First-principles data

the aqueous reaction HF + SiF3(CH2CH2SiH3) → SiH3(CH2CH3) + SiF4, undissociated molecules at 1 mol/L in pure water, no explicit solvent by LC-ωPBE-D3(BJ)/SMD//B3LYP-D4 (remark: checked against only a few measurements; the continuum hydrates HF too weakly) => free energy of reaction ΔGr (T = 25 °C) -96.1 kJ/mol
a-SiO2 (4.1 OH/nm²), C atom (in a molecule with no bond to the surface; bonded to H, 2 C and Ru; one of 5 alike) of intact adsorbed RuCpEt(CO)2, coverage 0.69 per nm² by HSE06 ΔSCF on r2SCAN+rVV10 geometries (remark: not checked against measurements; one small patch, and a learned potential made the glass; the surface is metastable, as it has a lower form) => core-level C 1s binding-energy shift (relative to C bonded to H, 2 C and Ru in gaseous RuCpEt(CO)2) -0.59 eV
wurtzite InN, iron interstitial defect (Fe_i), charge +2, 4 unpaired electrons by r2SCAN => Fe-N bond length (3 nearest N atoms) 1.96 Å, spring constant along the Fe–N axis for each of the 3 nearest N atoms 7.4 eV/Å², Fe-In bond length (3 nearest In atoms) 2.61 Å, spring constant along the Fe–In axis for each of the 3 nearest In atoms 5.8 eV/Å², Fe–In distance (4th to 6th nearest In atoms) 2.83 Å, radial spring constant between iron and the 4th to 6th closest indium atoms 2.7 eV/Å²
GeSe in non-crystalline form, reaction Ge-Ge + HCl → Ge-Cl + H-Ge of one molecule with one Ge-Ge bond, lowest found in a search over such bonds by PBE0-D3(BJ) on r2SCAN+rVV10 geometries (remark: barely checked against measurements; a learned potential made the glass; probably about 0.2 eV too low, to judge by coupled cluster on molecules; the molecule may have easier ways to react; the attacked bond doesn't fully break) => TS energy (relative to the isolated molecule and bare glass) 0.74 eV
amorphous Ga-Zn oxide (Ga:Zn = 1:2), Zn atom (bonded to 4 O; 3.70 Å from the defect) at an O vacancy holding two H (charge +2; as one H on metal and a hydroxyl; the missing O was bonded to 1 Ga and 3 Zn; nearest metals Ga at 1.7 Å, Zn at 2.3 Å, Zn at 2.8 Å, Zn at 3.0 Å and Zn at 3.4 Å) by r2SCAN (remark: not checked against measurements; a learned potential made the glass; without the cell's charged background, about 0.2 eV higher per unit of positive charge; with the core hole its sign may differ) => initial-state Zn 1s binding energy relative to the average for zinc in the defect-free film -0.13 eV, initial-state Zn 1s core-level binding energy shift relative to the same atom in the defect-free structure -0.03 eV
α-Al2O3(1-102) (initially bare) at a coverage of 8.2 HF/nm², 1.22 nm² cell by rev-vdW-DF2//r2SCAN+rVV10 => vacuum level shift relative to the unmodified surface, referenced to the electrostatic potential deep in the slab 2.35 eV
added Hf atom in a-SiN:H (H content 20 at.%), charge +4, Fermi level at mid-gap, mean over cells' lowest sites by HSE06 on r2SCAN geometries (remark: not checked against measurements; the glass is a bond-switching model) => insertion energy relative to an isolated Hf atom -2.48 eV
amorphous In-Ga-Zn-O (In:Ga:Zn = 2:1:1), O atom (neighbours Ga at 1.89 Å (which has 5 O), Zn at 2.10 Å (5 O), In at 2.16 Å (5 O), In at 2.37 Å (6 O)), defect-free, quenched sample 5, 1 eV broadening, energy scale calibrated to ZnO's measured peak by r2SCAN with a full core hole (remark: such values missed their lab check; a learned potential made the glass) => E_onset (O K-edge, σ = 0.25 Mb) 531.71 eV, absorption-weighted mean photon energy ⟨E⟩ at the O K edge from 528 to 548 eV 538.56 eV, E_peak (O K-edge XAS, peak 1 of 3) 533.8 eV, photon energy of O K-edge absorption peak 2 of 3 536.9 eV, O K-edge XAS peak energy E_peak (3rd of 3) 540.3 eV
ordered ZnSe0.25S0.75 (space group P-43m), cobalt interstitial defect (Co_i), an ordered alloy by HSE06 => nearest-neighbour Co–S distance, charge state +2 2.32 Å, nearest-neighbour Co–Zn distance, charge state +1 2.56 Å
AlI3 adsorbed on Al-terminated θ-CuAl2(001) precovered with 2.2 acac per nm², 1.83 nm² cell, acac: acetylacetonate by RPBE//rev-vdW-DF2 (remark: the same calculation in rev-vdW-DF2 missed its lab check on clean surfaces; the layer rearranges into a higher form than its reference, and a lower one may exist; the layer has a lower arrangement that the search missed) => ΔE_ads (negative for stable adsorption) 0.80 eV
pristine p(2×2)-reconstructed Ge(100) with buckled dimers, O atom (in C4H10AlO; bonded to C and Al, and to Ge of the surface) of the adsorbed product of the step AlMe2(OiPr) → AlMe(OiPr)* + Me*, coverage 0.78 per nm² by HSE06 ΔSCF on r2SCAN+rVV10 geometries (remark: its lab check passed, but had no case like this; the product may have lower forms) => EB(O 1s) (adsorbate-free surface E_vac = 0, calibrated to one experimental line) 537.09 eV
baddeleyite-type HfO2, vacancy–titanium complex (VO–TiHf), in its lowest form at each charge by DD-r2SCAN (remark: not checked against measurements) => relaxation volume (charge state +2, electron reservoir at the VBM) -5.8 Å^3, relaxation volume in charge state +2 with the Fermi level at the conduction band minimum -3.3 Å^3, formation energy shift per percent of tensile biaxial (001) strain, q = +2, at EF = EV 121 meV/%, ∂E_form/∂ε for [100] uniaxial loading with free lateral relaxation, tensile strain positive, charge +2, Fermi energy at the VBM 74 meV/%
amorphous In-Zn oxide (In:Zn = 5:1), In atom (bonded to 5 O; 3.62 Å from the defect) at an O vacancy with one H 2.3 Å away (charge -1; as H on metal; the missing O was bonded to 1 In and 2 Zn; the metals nearest to the vacant site are Zn at 1.5 Å, Zn at 1.6 Å, In at 1.8 Å, In at 3.0 Å and In at 3.7 Å) by r2SCAN (remark: such values missed their lab check, which had only other elements; a learned potential made the glass; it may ionize in a larger cell; metals trap two of the electrons, and in HSE06 such forms are almost never as stable as charge +1) => ¹¹⁵In nuclear quadrupole coupling constant (C_Q) 113 MHz, electric field gradient asymmetry parameter 0.47
the gas-phase protolysis W(CH3)6 + HCl → W(CH3)5Cl + CH4 by PW6B95-D3(BJ)//ωB97X-D3(BJ) (remark: the same calculation in ωB97M-V missed its lab check on activation energies) => ΔH‡(298 K) relative to separated reactants on the singlet surface 25.5 kJ/mol
reaction Ru(C2H5)Cp(CO)2* + O* → Ru(cyclo[CCHCHCHCH])(C2H5)(CO)2* + OH* on Ru(10-11) by rev-vdW-DF2 (remark: this method puts whole depositions too far uphill; a ligand is bound by another atom than usual; an adsorbate's ring lies on the surface, and has nearly left its metal) => reaction energy at infinite separation of the adsorbed species -0.95 eV
wurtzite AlN, zirconium–boron complex (ZrAl–BAl), charge -1, spin 1, about Cs symmetry, nucleus: Zr with 5 N at 2.13 to 2.60 Å, part of the defect and with the most spin by PBEsol on HSE06 geometries (remark: sensitive to the k-mesh) => site spin magnetisation (Voronoi-cell integration) 0.882 electrons
In-Zn-O in the amorphous phase (In:Zn at. ratio 1:3), O atom (bonded to 4 Zn; 2.84 Å from the defect) at an O vacancy with one H 3.2 Å away (charge -1; as H on metal; the missing O was bonded to 4 Zn; the metals nearest to the vacant site are Zn at 1.5 Å, Zn at 1.6 Å, Zn at 2.0 Å, Zn at 2.7 Å and Zn at 3.2 Å) by r2SCAN (remark: such values missed their lab check; a learned potential made the glass; it may ionize in a larger cell; metals trap two of the electrons, and in HSE06 such forms are almost never as stable as charge +1; the sign means little, as η is near 1) => nuclear quadrupole coupling constant C_Q of ¹⁷O -2.10 MHz, electric field gradient asymmetry parameter 0.95
H-decorated V_O near the interface between SiO2 and the polar GaN surfaces, 5.8 Å into the amorphous SiO2 from interface 1, the Ga face, (0001), of GaN against SiO2 by TASK (remark: one site in one model; one charge is only metastable; the same calculation in HSE06 missed its lab check) => Fermi level position above the GaN VBM where the stable charge state changes between +1 and 0 3.22 eV
vacancy on the Ga site near the interface of Al2SiO5 and GaN (0001), 0.8 Å into the GaN from interface 1, the Ga face, (0001), of GaN against Al2SiO5, at a site bonded to 3 N + 1 O by TASK (remark: one site in one model; one charge is only metastable; the defect moves or rebonds away from this site; includes a wider rearrangement of the stack; not converged with the cell's size; the same calculation in HSE06 missed its lab check) => Fermi level position above the GaN VBM where the stable charge state changes between +4 and +3 -0.56 eV
m-HfO2(010) between two Mo(110) contacts (5.6 extra O/nm²), O atom (bonded to 1 Hf at 1.97 Å and 2 Mo at 1.98 to 2.08 Å; 3.0 Å from the defect's centre; 1.3 Å outside the electrode's outer plane) at interstitial O (3.8 Å into the monoclinic HfO2(010) from the electrode's outer plane) in a stack by r2SCAN ΔSCF (remark: atoms' shifts narrowly missed their lab check; one small model of the interface; includes a wider rearrangement of the stack; atoms move off their sites) => O 1s core-level shift relative to the same atom in the defect-free structure -0.38 eV
wurtzite GaN (space group P6_3mc), phosphorus–lithium complex (PN–LiGa), charge +1, spin 1/2, about C1 symmetry, nucleus: Ga with 4 N at 1.93 to 1.99 Å, 3.01 Å from the atom with the most spin by r2SCAN on HSE06 geometries (remark: this charge is never the stable one) => ⁶⁹Ga nuclear quadrupole coupling eQV_zz/h 16.0 MHz, site spin magnetisation (Voronoi-cell integration) 0.004 electrons
reaction Ir(hfac)* + O* → Ir(CF3C(O)CC(CF3)O)* + OH* on Ir(100), hfac: hexafluoroacetylacetonate by harmonic transition-state theory on RPBE//rev-vdW-DF2 => common logarithm of the rate constant of the forward reaction in s⁻¹ per site, at 200 °C and unit coverages 5.6, common logarithm of the rate constant of the forward reaction in s⁻¹ per site, at 300 °C and unit coverages 7.0, common logarithm of the rate constant of the forward reaction in s⁻¹ per site, at 400 °C and unit coverages 8.0, common logarithm of the rate constant of the back reaction in s⁻¹ per site, at 300 °C and unit coverages 1.9
In-site Mg near the a-HfO2/a-In3GaZn2O8 interface, 1.1 Å into the amorphous In3GaZn2O8 from interface 2, at a site bonded to 6 O by TASK (remark: one site in one model; one charge is only metastable; the glass itself may hold the carrier; not converged with the cell's size; the same calculation in HSE06 missed its lab check) => Fermi level above the amorphous In3GaZn2O8 VBM at which charge states 0 and -1 have equal formation energy -0.07 eV
In-Ga-O in the amorphous phase (In:Ga at. ratio 1:5), O atom (neighbours Ga at 1.77 Å (which has 4 O), Ga at 1.82 Å (3 O); 2.96 Å from the defect) at an O vacancy (charge 0; the missing O was bonded to 3 Ga; nearest metals Ga at 1.5 Å, Ga at 1.5 Å, Ga at 3.4 Å, Ga at 3.7 Å and Ga at 3.7 Å), 1 eV broadening, energy scale calibrated to ZnO's measured peak by r2SCAN with half a core hole (remark: such values missed their lab check; a learned potential made the glass; includes a lasting rearrangement of the glass) => E_onset (O K-edge, σ = 0.25 Mb) 531.31 eV, absorption-weighted mean photon energy ⟨E⟩ at the O K edge from 528 to 548 eV 539.18 eV, E_peak (O K-edge XAS, peak 1 of 5) 532.8 eV, photon energy of O K-edge absorption peak 2 of 5 534.8 eV, O K-edge XAS peak energy E_peak (3rd of 5) 538.1 eV, oxygen K-edge absorption peak energy (4th of 5 peaks) 541.1 eV